First-principles data

DD-PBE0 on HSE06 geometries gives Zn on the Ga site in monoclinic Ga2O3 (charge +1, spin 1, on the Ga site with 4 O at a mean 1.84 Å, about Cs symmetry) a total gallium spin population of -0.04 electrons, a total oxygen spin population of 2.04 electrons and a total zinc spin population of 0.01 electrons.
DFT-HSE06 predicts that a vacancy–Sn defect pair (V_Zn–Sn_In) in InGaZnO4 (P2/m, No. 10) (row-ordered Ga/Zn, charge state 0, S = 1/2, In site with 6 O neighbors at an average distance of 2.19 Å, approximately C1 symmetry) (remark: this charge is never the stable one) has a total gallium spin population of -0.01 electrons, a total indium spin population of 0.00 electrons, a total oxygen spin population of 1.01 electrons, a total tin spin population of 0.00 electrons and a total zinc spin population of 0.01 electrons.
r2SCAN on HSE06 geometries gives a Ga self-interstitial in GaN (spin-1/2 defect with charge +2 in a roughly C_3v configuration) a total gallium spin population of 0.45 electrons and a total nitrogen spin population of 0.55 electrons.